First-principles data

Mo(110) surface with a 1/2 ML (2×1) oxygen overlayer in threefold sites, C atom (in CO; bonded to O, and to 2 Mo of the surface) of reacted tricarbonyl(1,3-cyclohexadiene)ruthenium (split into C8H8O2Ru (on Mo and O) and CO (on Mo)), adsorbed at a surface density of 0.89 × 10¹⁴ per cm² by r2SCAN ΔSCF on r2SCAN+rVV10 geometries (remark: its lab check passed, but had no case like this; other products may be lower) → binding energy Eb of the carbon 1s level with respect to the Fermi energy after calibration to one experimental line 285.27 eV
inverse spinel Zn₂SnO₄ (P4₁22), hydrogen substitutional on oxygen (H_O), 8d lattice site, coordination shell of 3 zinc and 1 tin atoms, mean neighbour distance 2.04 Å by DD-RSH-CAM + a hydrogenic model with r2SCAN's band mass (remark: the host's gap may be too wide; this method missed its lab check) → (+/0) level relative to the valence band maximum 4.75 eV, (+/0) level's depth below the conduction band minimum 0.03 eV
α-Al2O3 (R-3c), Mg on Al's site next to interstitial H, charge +2, spin 1, about C1 symmetry, nucleus: O with 3 Al at 1.90 to 1.99 Å, with the most spin by r2SCAN on HSE06 geometries (remark: in a test radical the isotropic part was over 25% off the all-electron value) → Fermi contact hyperfine coupling a_iso of ¹⁷O -47.2 MHz, anisotropic part b of the ¹⁷O hyperfine interaction (A∥ = a_iso + 2b) -54.4 MHz
gaseous AsH2Me, name: methylarsine by ωB97X-D3(BJ) → center–ligand internuclear distance R(As–H) 1.519 Å, arsenic–carbon distance 1.968 Å, C-As-H bond angle 96 °, hydrogen–arsenic–hydrogen angle 93 °
amorphous hydrogenated silicon-rich nitride (SiN:H) with 13 atomic percent hydrogen (simulation cell Si₅₂N₅₆H₁₆), reaction Si-N + H2O → Si-OH + H-N of one molecule with one Si-N bond, at one 1.81 Å bond picked for a low product, with the attacked Si bonded to 1 H, 2 N and 1 Si, and the leaving N to 3 Si at angles of 107° and 133° to the bond, before the molecule comes by r2SCAN+rVV10 (remark: the glass is a bond-switching model) → QTAIM charge of the attacked Si center 2.19 e, Bader charge of the leaving nitrogen -2.30 e
Si-F bond breaking in Si(OH)₂F-F (etch species: OH⁻, solvent: water), 3 additional explicit water molecules, 1 M etchant, associative mechanism by ωB97M-V/SMD//B3LYP-D4 (remark: this method missed its lab check; the change with temperature is unreliable) → overall free-energy barrier ΔG‡ (80 °C, largest climb from the reactants or any earlier minimum) 55.6 kJ/mol, log₁₀(k_TST/s⁻¹) per bond (80 °C, [etchant] = 1 M) 4.6
amorphous oxide of Ga and Zn in the atomic ratio 1:5, O atom (neighbours Zn at 1.96 Å (which has 4 O), Zn at 1.98 Å (4 O), Zn at 1.99 Å (3 O), Zn at 2.09 Å (4 O); 3.19 Å from the defect) at an O vacancy holding one H (charge 0; as H on metal; the missing O was bonded to 5 Zn; nearest metals Zn at 2.0 Å, Zn at 2.2 Å, Zn at 2.2 Å, Zn at 2.4 Å and Zn at 2.4 Å) by LAK on r2SCAN geometries (remark: not checked against measurements; a learned potential made the glass; it may ionize in a larger cell; this form is never the stable one in HSE06) → ¹⁷O a_iso -42.3 MHz, ¹⁷O hyperfine coupling Axx (smallest-magnitude principal value) -36.8 MHz, principal ¹⁷O hyperfine coupling constant of intermediate magnitude -36.9 MHz, largest-magnitude ¹⁷O A-tensor principal component -53.3 MHz
amorphous In-Ga-Zn oxide (In:Ga:Zn = 1:3:6), O atom (of those within 4 Å) whose 1s level changes most at an O vacancy (charge 0) by r²SCAN (remark: such values missed their lab check; a learned potential made the glass; some sites may ionize in a larger cell; some sites include a lasting rearrangement of the glass) → mean abs(C_Q) of ¹⁷O over 17 sites 3.96 MHz, smallest magnitude of C_Q = e²qQ/h for ¹⁷O among 17 sites 1.81 MHz, largest absolute ¹⁷O quadrupole coupling constant C_Q among 17 sites 5.76 MHz, standard deviation (1σ) of the magnitude of the ¹⁷O quadrupolar coupling constant C_Q over 17 sites 1.21 MHz, mean magnitude of the ¹⁷O quadrupolar coupling constant C_Q over the 3 sites coordinated by 2 Ga and 1 Zn 5.07 MHz, mean magnitude of the ¹⁷O quadrupolar coupling constant C_Q over the 6 sites coordinated by 1 Ga and 3 Zn 3.42 MHz
free-standing monolayer PdSe2 (pentagonal) by r2SCAN+rVV10 (remark: such values missed their lab check) → VBM w.r.t. vacuum -5.61 eV
cluster of 4 Sn atoms on the bare GaN(101̄0) surface, energetically preferred 3D or upright adsorption geometry by r2SCAN+rVV10 → shortest Sn-Sn distance in the cluster 2.80 Å, min. distance to a surface nitrogen atom 2.19 Å, sum of the Bader charges of the cluster atoms 0.79 e, Σm_Hirshfeld over the cluster atoms (spin only) 0.0 μ_B, E_adh (vs. isolated cluster at its as-adsorbed geometry, positive if bound) 4.94 eV
amorphous In-Ga-Zn-O (In:Ga:Zn = 5:1:3), In atom (neighbours O at 2.06, 2.15, 2.18, 2.20 and 2.23 Å; nearest metal Zn at 2.95 Å; 3.83 Å from the defect) at interstitial H (charge +1; as a hydroxyl; nearest metals Zn at 2.3 Å, In at 2.6 Å, In at 2.7 Å, In at 2.8 Å and In at 2.9 Å) by r²SCAN (remark: not checked against measurements; a learned potential made the glass; without the cell's charged background, about 0.2 eV higher per unit of positive charge; with the core hole its sign may differ) → In 1s XPS binding energy shift (initial-state approximation) referenced to the mean of all In sites in the defect-free film -0.08 eV, change in the atom's initial-state In 1s binding energy on introducing the defect 0.33 eV
nitrogen substituting for oxygen in amorphous indium gallium zinc oxide (In:Ga:Zn = 2:1:1), Fermi level at the conduction band edge, reference states ½N₂ and ½O₂, oxygen site with original nearest neighbors Ga (1.87 Å) and In (2.05, 2.14 Å) by HSE06 (remark: a learned potential made the glass; not checked against measurements, and a related check on crystals missed; a single hole may be bound too weakly; one site in one model) → formation energy at charge 0 4.57 eV
uncovered W(100) substrate, one impact of a neutral 15 eV He atom, incident along the normal, on a line that passes 0.19 Å from W 1.5 Å below the top and 0.21 Å from W 4.7 Å below the top, slab at 0 K, at the moment of the greatest force on the projectile by r2SCAN molecular dynamics (remark: one trajectory, not a mean) → force on the incident particle 51.4 eV/Å, nearest-neighbour projectile–W separation dNN 1.14 Å, vertical distance of the projectile below the host's top atom (negative above it) 0.40 Å, kinetic energy (KE) of the impinging particle 0.93 eV
amorphous Si3N4 with 4.3 NH2 and 4.3 NH per nm², MoO2Cl2 adsorbed on a full inhibitor layer of hexafluoroacetylacetone (enol) (bound by Hhfac + NH2* → C5HO2F6* + NH3; 1.7 per nm²), less one molecule per cell,, 1.16 nm² cell by r2SCAN+rVV10 (remark: one patch of a glass that a learned potential made; the slab has a lower form) → shortest distance from the molecule's O to the surface's H 2.13 Å, shortest distance from the molecule's Cl to the surface's H 2.42 Å, shortest distance from the molecule's Mo to the surface's N 2.27 Å, z(Mo, precursor) − z(top heavy atom, undisturbed layer) -2.0 Å, net QTAIM (Bader) charge of the adsorbed species -0.21 e
gaseous MoCl2Br2, name: dibromodichloromolybdenum by ωB97M-V//ωB97X-D3(BJ) → GS spin multiplicity 3
pair of neutral He and Rh atoms in vacuum, lowest of the calculated electronic states by scalar-relativistic r2SCAN → excitation energy from the lowest to the next electron configuration found at 2.8 Å 0.02 eV
gas-phase dissociation GeCl2(SMe2)⁺ → GeCl(SMe2)⁺ + Cl by ωB97M-V//ωB97X-D3(BJ) (remark: not checked against measurements) → energy change on dissociation at 0 K 1.89 eV
intermediate of the Ga(OH)₂(H₂O)-OGa(OH)₂(H₂O) + HBr reaction (Ga₂O₃ cluster model, Ga–O cleavage, in water), 3 further explicit waters, etchant at 1 mol/L, its parts already together, a path on which the metal first binds the new group; at this point: with the bond whole and a new group other than water on the metal by B3LYP-D4/C-PCM → internuclear distance of the scissile Ga–O bond to the leaving group 1.903 Å, new-bond length d(Ga–Br) 2.372 Å, angle between the newly bound group and the leaving group at the reaction center 106 °
Ti-doped antipolar orthorhombic Pbca Hf₀.₅Zr₀.₅O₂ with 6.25% of the cation sites occupied by Ti, lattice-matched to the polar phase's (111) plane under -2% biaxial strain, own minimum-energy orientation, cation disorder from a single Hf₁₅Zr₁₅Ti₂O₆₄ SQS by r²SCAN (remark: not checked against measurements) → shortest pseudocubic lattice parameter 4.975 Å, pseudocubic lattice parameter bpc, with apc ≤ bpc ≤ cpc 5.034 Å, largest of the three pseudocubic cell lengths 5.204 Å
single Ru adatom on bare W-terminated WC(0001) by transition-state theory on r2SCAN+rVV10 (remark: this method missed its lab check on barriers) → jump rate per path along the easiest diffusion direction at 25 °C 680 s⁻¹, jump rate per path along the easiest diffusion direction at 100 °C 63000 s⁻¹, jump rate per path along the easiest diffusion direction at 250 °C 1.1e+07 s⁻¹, jump rate per path along the easiest diffusion direction at 400 °C 1.9e+08 s⁻¹
gaseous Fe(O2CH)2, name: bis(formato)iron by r2SCAN-D4//ωB97X-D3(BJ) (remark: not checked against measurements; the double hybrid and the other functionals disagree) → EA_vert 0.79 eV
HfZrO₄ (Pc), pair made of the oxygen self-interstitial and an interstitial hydrogen atom (Oᵢ–Hᵢ), polar orthorhombic phase, Hf and Zr in alternate (001) planes, charge -3, atom: Hf with 8 O at 2.07 to 2.35 Å, 2.1 Å from the defect by r²SCAN → ground-state q_Bader(Hf) 2.62 e, Bader charge difference Δq of Hf (defective minus pristine crystal) -0.04 e
Pb-substituted polar orthorhombic HfO₂ with Pb on 3.12% of cation sites and 1.56% of the O sites vacant to compensate it, mechanically free, single Hf₃₁PbO₆₃ SQS, monodomain, long axis as 1, polarization as 3, sign of P taken from the fluorite reference by PBEsol (remark: not checked against measurements) → C11 371 GPa, C22 368 GPa, C33 367 GPa, C23 121 GPa, C13 110 GPa, C12 140 GPa
reaction Al(EtCp)(CH3)2* → Al(CH3)2* + (EtCp)* on Al-terminated RuAl(100) by harmonic transition-state theory on r2SCAN+rVV10//rev-vdW-DF2 (remark: the same calculation in rev-vdW-DF2 missed its lab check on barriers) → log10 k_fwd (s⁻¹) at 200 °C 6.2, log10 k_fwd (s⁻¹) at 300 °C 7.3, log10 k_fwd (s⁻¹) at 400 °C 8.0, log10 of the reverse rate constant in s⁻¹ at 300 °C, per site at unit coverages 7.6, reactive sticking coefficient at 300 °C (log10) 0.0